Crystal & Symmetry & Theory & Formation energy per atom [eV atom⁻¹] \\
\hline
dolomite-type SrSn(BO₃)₂ & - & r²SCAN+rVV10 & -2.67 \\
scandium molybdenum carbide (ScMoC₂) & R3m & r²SCAN & -0.29 \\
Y2O2(O2) & C2/m & HSE06 & -3.08 \\
intermetallic NaLiYbIn₄ & P-6m2 & PBE & -0.24 \\
strontium nickel silicide (SrNi₄Si) & P-6m2 & r²SCAN & -0.25 \\
intermetallic YNiAl₂ & Cmcm & r²SCAN & -0.68 \\
CaHgCl4 & P21/c & r²SCAN+rVV10 & -1.78 \\
potassium indium tantalum selenide (K₂InTaSe₄) & I-42m & r²SCAN+rVV10 & -1.06 \\